When trigonal GaAl2PSb2 (P3m1, trigonal) (+3.6% (0001) biaxial strain) is calculated with DFT (PBEsol), the strain energy per atom is 23.38 meV/atom and the average in-plane normal stress (+ tensile, − compressive) is 3.776 GPa.

We ran DFT (PBEsol) on Cd2MgHg2ZnS6 (Cm) (-3% biaxial strain in the (001) plane) and found that its atomic volume is 22.9 Å^3/atom.

When monoclinic ordered Cd0.75Hg0.25F2 (Pm, monoclinic) is calculated with r2SCAN+SOC, the atomic volume is 12.2 Å^3/atom.

We ran hybrid DFT (HSE06) on tetragonal YTi2Ge2 (I4/mmm, tetragonal) and found that its N(E) within ~0.2 eV of EF is 0.628 states/eV per atom.

When trigonal InGa2AsSb2 (P3m1, trigonal) is calculated with DFT (r2SCAN) (remark: without LO-TO splitting), the maximum zone-center phonon frequency (no LO-TO splitting) is 223 1/cm.

When ScAgZnAl (F-43m) (+1% biaxial strain in the (001) plane) is calculated with DFT (PBEsol), the theoretical band gap is 0.00 eV.

When cubic Na2SrCdCl6 (Fm-3m, cubic) is calculated with DFT (r2SCAN), the conduction-band effective mass is 0.45 m_0.

We ran hybrid DFT (HSE06) on rhombohedral GaAl4N3As2 (R3m, rhombohedral) and found that its formation energy from the elements is -0.73 eV/atom.